Calculated properties

hexagonal Ba3 Bi1 P1 (space group P-6m2) by PBE+D3(BJ) (remark: doubtful: the gap is so narrow that the bands may be inverted) → hole conductivity effective mass (directional harmonic mean) 0.924 mₑ
ScGe2TaO6 (space group Amm2) by r2SCAN meta-GGA → density 5.770 g/cm3, ⟨dNN⟩ 1.917 angstrom, a-axis lattice constant 7.919 angstrom, b lattice parameter 5.844 angstrom, c lattice constant 5.810 angstrom, mean bond length between the Ge site and its 3 nearest neighbours 2.013 angstrom